Calculated properties

1. α-Al2O3 (space group R-3c), C on Al's site next to a vacancy of Al, charge 0, spin 1, about C1 symmetry, nucleus: Al with 6 O at 1.89 to 1.95 Å, part of the defect, 3.71 Å from the atom with the most spin: PBEsol on HSE06 geometries (remark: the ground state is unsure; the isotropic part lacks core polarization) ²⁷Al Fermi contact coupling A_iso -0.27 MHz, axial part b of the aluminum-27 hyperfine interaction (A∥ = A_iso + 2b) 0.18 MHz
2. amorphous SiO2 with 4.1×10¹⁴ OH/cm², reaction O-H* + RuCp2 → O-Ru(C5H5)* + CpH (RuCp2 = bis(cyclopentadienyl)ruthenium) at a full inhibitor layer of acetic acid (bound by AcOH + OH* → C2H3O2* + H2O; 3.4 per nm²), lateral cell area: 1.45 nm²: r²SCAN+rVV10 (remark: not checked against measurements; one patch of a glass that a learned potential made; the separated products may be too high; the slab has a lower form) ΔEr for non-interacting reactants going to non-interacting products 2.17 eV
3. monoclinic P21/c phase of Hf0.25Zr0.75O2 with 1.56% uncompensated vacancies on the O sublattice, fully relaxed, single Zr24Hf8O63 SQS: r²SCAN+rVV10 (remark: not checked against measurements) shortest cell edge in the pseudocubic setting 5.115 angstrom, median of the three pseudocubic lattice parameters 5.224 angstrom, length of the longest pseudocubic cell edge 5.268 angstrom
4. a-InGaZnO (In:Ga:Zn = 3:1:2), O atom (bonded to 2 In and 1 Ga at 1.84 to 2.10 Å), quenched sample no. 4, free of defects: DFT (r2SCAN) (remark: such values missed their lab check; a learned potential made the glass) electric quadrupole coupling constant C_Q of the O-17 nucleus 4.87 MHz, EFG asymmetry parameter η 0.18
5. clean Si(001)-2x1 with its in-plane lattice constant changed by −1.5%, reaction SiH2Cl2(g) → SiHCl2* + H* (dissociative adsorption) at the two atoms of one dimer (bare Si and bare Si), 2.29 nm² slab cell: r²SCAN+rVV10 (remark: this method missed its lab check on barriers) activation energy from the adsorbed state 0.23 eV, ΔE‡ measured from the infinitely separated reactants -0.23 eV, reverse barrier 2.13 eV, maximum uphill energy along the reaction pathway, from any state to any later one 0.23 eV
6. S solute at the Σ3 (112)[1-10] STGB in fcc Ir, substituted for the most compressed Ir atom, one solute atom per 0.72 nm² of grain boundary: DFT (r2SCAN) (remark: this method missed its lab check) impurity segregation energy with respect to the substitutional position in bulk Ir (negative = attractive) -0.34 eV
7. low-density non-crystalline InGaZnO4 (mass density 4.75 g/cm³), In atom (bonded to 6 O; 3.80 Å from the defect) at an O vacancy holding one H (charge -1; as H on metal; the missing O was bonded to 2 Ga and 1 Zn; nearest metals Zn at 1.7 Å, Ga at 1.7 Å, Ga at 2.9 Å, Ga at 3.5 Å and In at 3.8 Å): HSE06 on r²SCAN geometries (remark: such values missed their lab check, which had only other elements; a learned potential made the glass; metals trap two of the electrons, and in HSE06 such forms are almost never as stable as charge +1) nuclear quadrupole interaction constant C_Q(¹¹⁵In) 115 MHz
8. monoclinic hafnium(IV) oxide (space group P21/c), defect pair of C incorporated on the O sublattice and a H interstitial (C(O)–H(i)), O site with Hf coordination number 3 and average bond distance 2.08 Å, supercell moment 1 μB for charge +2, 0 μB for charge +1: hybrid DFT (HSE06) (remark: it has rearranged away from the named sites; one charge is never the lowest (negative U); the host also self-traps holes; such energies were too low in their lab check) vertical photoluminescence energy for hole capture at charge +1 1.29 eV, optical ionization energy (vertical) for hole detrapping from charge +2 3.57 eV